DFT results

According to GGA-PBEsol, the (105) surface of Hf2N2Te (space group I4/mmm) has a work function of 4.69 eV.
According to r²SCAN, ZrGa2-type TiAl2(010) surface has a work function of 4.24 eV.
At the r²SCAN level, Co5Ga(11-2) surface (space group C2/m) shows a work function of 4.92 eV.
At the r²SCAN level, the (10-10) surface of Nb2GaC MAX phase (space group P63/mmc) shows a work function of 4.07 eV.
According to r²SCAN, the (112) surface of FeCoB (space group P4/mbm) has a work function of 4.23 eV.
According to r²SCAN, CoAlSi(100) surface (space group Pnma) (no spin) has a work function of 4.60 eV.
According to r²SCAN, a (0001) slab of merenskyite (PdTe2) has a work function of 4.83 eV.
At the r2SCAN+rVV10 level, the (10-11) surface of In2PbP2 (space group P63/mmc) shows a work function of 3.86 eV.
At the r2SCAN+rVV10 level, RuOsTe4(10-1) surface (space group P21/c) shows a work function of 4.78 eV.
According to r²SCAN, HfW2O6(11-1) surface (space group P21/c) has a work function of 4.95 eV.
According to GGA-PBEsol, the (311) surface of Ni4B3 (space group Pnma) (no spin) has a work function of 5.09 eV.
According to r²SCAN, the (131) surface of Fe3Al2Si4 (space group Cmcm) (no spin) has a work function of 4.40 eV.
According to r²SCAN, the (021) surface of Zr3AlGe2Si3 (space group Cmcm) has a work function of 4.61 eV.
According to r²SCAN, Ta6NiOs(111) surface (space group Pm-3) (no spin) has a work function of 3.89 eV.
According to r²SCAN, alpha-MoSi2(101) surface (space group I4/mmm) has a work function of 5.07 eV. Measurements on MoSi2 (I4/mmm) find a work function of 4.73 eV.
At the r²SCAN level, Sc3Hf2B4N3(01-12) surface (space group R-3m) shows a work function of 3.39 eV.